Simulation summary

[DD-PBE0 on HSE06 geometries] monoclinic HfO2, N_i–N_i center, charge +1, spin 1/2, about C1 symmetry, nucleus: Hf with 7 O at 2.08 to 2.30 Å and 1 N at 2.39 Å, 3.27 Å from the atom with the most spin (remark: this charge is never the stable one; the isotropic part lacks core polarization): A_iso(¹⁷⁷Hf) = -5.94 MHz, ¹⁷⁷Hf anisotropic hyperfine parameter b (A∥ = a + 2b) = 1.47 MHz
[r2SCAN+rVV10] Mo on Se's site beside a vacancy of Se across the layer in free-standing monolayer 2H-MoSe2 (remark: not checked against measurements): binding energy (neutral pair from neutral constituents, positive means attraction) = 0.46 eV
[r²SCAN] a-InZnO (In:Zn = 1:3), O atom (bonded to 4 Zn; 3.22 Å from the defect) at an O vacancy (charge 0; the missing O was bonded to 1 In and 3 Zn; nearest metals Zn at 1.4 Å, Zn at 1.8 Å, In at 2.0 Å, Zn at 2.5 Å and Zn at 3.1 Å) (remark: not checked against measurements; a learned potential made the glass; the structure isn't a minimum in HSE06; with the core hole its sign may differ): initial-state ΔBE(O 1s) vs. the O mean in the defect-free film = 0.00 eV, O 1s binding energy shift without final-state effects, relative to the same atom in the absence of the defect = -0.11 eV
[HSE06-D3(BJ)//r2SCAN+rVV10 with a ωB97M-V cluster correction] α-cristobalite SiO2(101) with a surface fluorine density of 4.9 nm⁻², etch step (*O)SiF3 + CHF3(g) → *OCHF2 + SiF4(g) (CHF3 breaking the last Si-O back bond; once the site has reacted with 2 HF), 1.63 nm² slab model (remark: r2SCAN+rVV10 missed its lab check on barriers): ΔE‡ relative to the adsorbed reactants = 2.69 eV, saddle-point energy relative to the separated-reactant asymptote = 2.53 eV, reverse barrier from the adsorbed products = 2.73 eV, largest forward energy span between any two states of the reaction profile, including desorption = 2.69 eV
[r2SCAN + transition-state theory] oxygen vacancy (V_O) in amorphous indium gallium oxide with In:Ga = 1:1 (remark: a learned potential made the glass; not checked against measurements): standard deviation over samples of Ea for defect diffusion, charge state +2, T from 100 to 400 °C = 0.24 eV
[harmonic transition-state theory on r2SCAN+rVV10//rev-vdW-DF2] the reaction WBr5* + H* → WBr4* + HBr* on Si-terminated tetragonal WSi2(112) (remark: the same calculation in rev-vdW-DF2 missed its lab check on barriers): log10(kf/s⁻¹) at 200 °C, per site at unit coverages = -9.5, log10(kf/s⁻¹) at 300 °C, per site at unit coverages = -5.5, log10(kf/s⁻¹) at 400 °C, per site at unit coverages = -2.6
[transition-state theory on optB88-vdW//r2SCAN+rVV10] bare Ru(0001), reaction [C6H15O3Si]* + Ru(EtCp)(dmpd) → dmpd* + [C6H15O3Si]Ru(EtCp)* (Ru(EtCp)(dmpd) = (2,4-dimethylpentadienyl)(ethylcyclopentadienyl)ruthenium) at a full inhibitor layer of trimethoxy(propyl)silane (bound by Si(nPr)(OMe)3 → SiC6H15O3* + ½ H2; 1.9 per nm²), 1.57 nm² cell, gas at 10 Pa (remark: not checked against measurements; from a constrained structure, not a true saddle; the final products' energy is unknown; with estimated vibrations): lg(r_net / s⁻¹) per site, competing pathways excluded, T = 150 °C = -38.6, lg(r_net / s⁻¹) per site, competing pathways excluded, T = 250 °C = -31.5, lg(r_net / s⁻¹) per site, competing pathways excluded, T = 350 °C = -26.6
[r²SCAN] orthorhombic NiSi (Pnma, orthorhombic), B substituting for Ni in an off-center position: relaxation volume in a 192-site supercell = 1.6 Å3, separation between the defect atom and its nearest Si neighbour = 2.00 Å, displacement of the B defect atom from its site center = 0.72 Å, Bader charge on the B point-defect atom = -1.94 e
[r2SCAN+rVV10] a free-standing (011) film of 12 cation layers cut from polar orthorhombic (Pca21) ZrO2, polar axis c, with 1 × (OH⁻ added on the positive face and H⁺ added on the negative face) per 38 Å² cell (remark: not checked against measurements): bulk-referenced out-of-plane strain between cation planes 1 and 2 (labeled from the face with positive bound polarization charge) = -22.5 %, bulk-referenced out-of-plane strain between cation planes 2 and 3 (labeled from the face with positive bound polarization charge) = 10.9 %, bulk-referenced out-of-plane strain between cation planes 3 and 4 (labeled from the face with positive bound polarization charge) = -3.0 %, bulk-referenced out-of-plane strain between cation planes 4 and 5 (labeled from the face with positive bound polarization charge) = 1.8 %, bulk-referenced out-of-plane strain between cation planes 5 and 6 (labeled from the face with positive bound polarization charge) = -0.9 %, bulk-referenced out-of-plane strain between cation planes 6 and 7 (labeled from the face with positive bound polarization charge) = 0.4 %
[r2SCAN + transition-state theory] an O vacancy in amorphous In2O3, mean over samples (remark: a learned potential made the glass; not checked against measurements): common logarithm of the defect's effective diffusion coefficient in cm² s⁻¹, 100 °C, EF = EC, trapping at charge 0 included = -16.1, common logarithm of the defect's effective diffusion coefficient in cm² s⁻¹, 200 °C, EF = EC, trapping at charge 0 included = -13.0, common logarithm of the defect's effective diffusion coefficient in cm² s⁻¹, 300 °C, EF = EC, trapping at charge 0 included = -11.0, common logarithm of the defect's effective diffusion coefficient in cm² s⁻¹, 400 °C, EF = EC, trapping at charge 0 included = -9.6
[HSE06-D3//r2SCAN+rVV10] SiH4 on fluorinated rutile TiO2(110) (5.2 terminal F and 5.2 bridging F per nm²), coverage 0.87 per nm², reacted: split into SiH2F2 (with F2 from the surface, unbound) and H2 (unbound), 2 Si-H bonds opened and 1 H-H bond formed (remark: not checked against measurements; electrons probably enter the slab's conduction band, so it's sensitive to the cell and method; depends on the slab's thickness; the surface is metastable, as it has a lower form; other products may be lower): reaction energy for chemisorption from the gas, with reaction at the surface (negative = exothermic) = -1.91 eV
[r2SCAN + a wind-force scattering model] orthorhombic Al6Re (Cmcm, orthorhombic), jump of one matrix aluminum atom into an adjacent vacant aluminum site, Al(8e) → equivalent Al(8e), d = 2.66 Å, jump vector (0.35, 0, 0) in units of a, b, c (remark: this method missed its lab check; its sign is often wrong in transition metals): wind effective charge–resistivity product K for current along the hop direction (negative if the atom is pushed with the electrons) = 57 μΩ·cm
[ωB97M-V//ωB97X-D3(BJ)] the gas-phase dissociation ZnEtPh⁺ → ZnEt⁺ + Ph (remark: not checked against measurements): D(0 K) = 2.05 eV
[RPBE//r2SCAN+rVV10] fluorinated rutile SnO2(110), with 9.3 F per nm², reaction Sn* + 4 F* + Sn(acac)2(g) → Sn vacancy + SnF3(acac)(g) + SnF(acac)(g) at a top Sn atom (originally bonded to 5 O and 1 F), 1.29 nm² cell (remark: r2SCAN+rVV10 missed its lab check on which materials etch; sensitive to the slab's thickness): energy change of the overall reaction per etched atom = 1.96 eV
[PBE0-D3(BJ)//ωB97X-D3(BJ)] gaseous WOCl4(AsH3), name: (arsine)tetrachlorooxotungsten (remark: not checked against measurements; DFT may falsely share the charge between the ion's pieces): adiabatic IE to a weakly bound cationic complex of fragments = 9.11 eV
[r2SCAN+rVV10] polar o-Hf0.5Zr0.5O2 with 12.5% of the cations replaced by Ga and 3.12% of the O sites left vacant as compensation, (001)-oriented film at -2% biaxial strain, single Hf14Zr14Ga4O62 special quasirandom structure: ECN of Ga = 5.1, d_mean(Ga), bond length = 1.955 Å, ECN of Hf = 6.5, d_mean(Hf), bond length = 2.106 Å, ECN of Zr = 6.5, d_mean(Zr), bond length = 2.118 Å
[ωB97M-V/SMD//B3LYP-D4] first transition state in the aqueous cleavage of the Si-Si bond of SiH(OH)-Si on an edge of a ten-atom cage cut from silicon and capped with H, as on a (100) face (a cluster model of silicon) by HF, 3 further explicit waters, etchant at 1 mol/L, associative path; at this point: Si-F forms and 2 H transfers: Wiberg bond order (WBO) of the silicon–silicon bond to the leaving group = 0.90, central Si atomic charge (IAO) = 0.92 e, intrinsic atomic orbital (IAO) charge of the departing silicon = -0.03 e, bond order (Wiberg) of the nascent Si–F bond = 0.31
[r2SCAN on r2SCAN+rVV10 geometries] BPSG oxide with atomic ratios B/Si = 3/14 and P/Si = 2/14 (simulation cell Si28B6P4O75), reaction B-O + NH3 → B-NH2 + H-O of one molecule with one B-O bond, one representative bond, r = 1.35 Å, attacked atom B (neighbors O ×3), leaving atom O (neighbors B ×1, Si ×1, bond angle 149°) (remark: not checked against measurements; the glass is a bond-switching model; other bonds change too): initial-state energy (molecule next to the bond) referenced to the free gas and the bare glass = -0.53 eV
[scalar-relativistic Hartree-Fock] Cl–Pt pair (neutral atoms, isolated), head-on approach along the lowest potential curve found, at the stated c.m. energy (remark: not checked against measurements): classical turning point at 300 eV = 0.839 Å, classical turning point at 1000 eV = 0.604 Å, classical turning point at 3000 eV = 0.4256 Å
[r²SCAN] Si-terminated C54 TiSi2(010) with one adsorbed C atom per cell, cut with its top layer 0.72 Å above the next (Ti) layer, 163 Å² surface cell, with a the shortest axis and c the longest (remark: the bare face reconstructs in this cell): average Si-C bonding distance, added atoms to substrate atoms = 1.78 Å, average Ti-C bonding distance, added atoms to substrate atoms = 2.37 Å
[GGA-PBEsol] wurtzite GaN (P63mc), Sc migration by the vacancy mechanism, path: the lowest for long-range travel within one plane, on Ga's site, paired with a vacancy of Ga, charge -3 (remark: a rival form or path lies close; not checked against measurements): migration volume ΔVm = ∂Em/∂P = -2.1 Å3, rate of change of the diffusion barrier with equibiaxial tensile strain in the (001) plane = 101 meV/%, minimum strain derivative of the migration barrier over orientations, uniaxial stress along [100] (tensile strain positive) = -21 meV/%, highest change in migration barrier per unit tensile strain over all orientations, uniaxial stress along [100] = 131 meV/%
[r2SCAN-D4//ωB97X-D3(BJ)] Zn(CH3)2 + N2H4 → Zn(NH2NH)(CH3) + CH4 (gas-phase protonolysis): ΔH_rxn at 298 K = -36.5 kJ mol⁻¹
[r2SCAN+rVV10//rev-vdW-DF2] reaction CO* → C* + O* on Mo/N-terminated β-Mo2N(001) (remark: not checked against measurements): ΔrE for separately adsorbed species = -1.09 eV
[r2SCAN+rVV10] P21/c ZrO2 co-doped with 6.25% La and 3.12% Ti on the cation sublattice, charge-compensated by vacancies on 1.56% of O sites, fully relaxed, single Zr29La2TiO63 SQS (remark: not checked against measurements): smallest pseudocubic lattice constant = 5.175 Å, intermediate pseudocubic lattice constant = 5.249 Å, long-axis lattice parameter of the pseudocubic cell = 5.300 Å
[DD-PBE0] interstitial O2 in a-InGaZnO with In:Ga:Zn = 10:1:1, at a site beside a void where it rests at charge 0 as a triplet O2 molecule, with O bonded to In at 2.61 Å, and O bonded to Zn at 2.40 Å (remark: a learned potential made the glass; not checked against measurements, and a related check on crystals missed; one site in one model): Ec − ε(2-/0) = 0.77 eV, Ec − ε(1-/0) = 0.84 eV, Ec − ε(2-/1-) = 0.70 eV
[rev-vdW-DF2//PBE0-D3(BJ)] gas-phase reaction MeCpH → cyclo[C(CH2)CH2CHCHCH] + H, MeCpH: 1-methylcyclopentadiene (remark: not checked against measurements): enthalpy of reaction at 298 K = 330.6 kJ mol⁻¹
[r2SCAN ΔSCF on HSE06 geometries] Al2O3 on (0001) GaN, O atom (bonded to 3 Al at 1.75 to 1.97 Å; 2.1 Å from the defect's centre; 3.2 Å into the amorphous Al2O3 from the interface at the Ga face (0001) of GaN) at an O vacancy (charge +2; 3.6 Å into the amorphous Al2O3 from the interface at the Ga face (0001) of GaN) in a stack (remark: atoms' shifts narrowly missed their lab check; one small model of the interface; the glass has partly ordered; includes a wider rearrangement of the stack): EB − ⟨EB⟩ for O 1s (average taken inside the amorphous Al2O3 without the defect) = 0.38 eV
[DFT-LDA] Zn/Ti co-doped zinc-blende AlN (12.5% Zn and 12.5% Ti, as fractions of cation sites), fully relaxed, single Al36Zn6Ti6N48 SQS (remark: not checked against measurements): a = 4.388 Å
[r2SCAN+rVV10] AlN(0001), with OH on three in four of the top Al atoms and H2O on the rest, band of the scissor of OH2 bonded to Al (the higher in wavenumber of 2 such; one mode per cell), 1.0 nm² cell (remark: not checked against measurements; the slab has an unscreened polarization field; noisy force constants): per-cell infrared absorption intensity for light polarized normal to the surface = 15 km/mol
[HSE] zincblende GeSi (F-43m, cubic), Be_Si (remark: a further charge may be stable): highest stable charge state = 0.00 e, q_min (lowest stable charge state) = -2 e
[PBE0-D3(BJ)//ωB97X-D3(BJ)] gas-phase Fe(C4H6)(CO)⁺ production via e⁻ + Fe(C4H6)(CO)2 → Fe(C4H6)(CO)⁺ + CO + 2e⁻, ligand: butadiene (remark: not checked against measurements; a ground state's spin is unsure): thermochemical threshold at 0 K = 7.77 eV
[HSE06 + Boltzmann transport with a constant mean free path] Zr3Cu2Zn (Fd-3m), r2SCAN structure (remark: the same calculation in r2SCAN missed its lab check): weak-field ordinary Hall coefficient at 295 K = -2.06 ×10⁻¹⁰ m³/C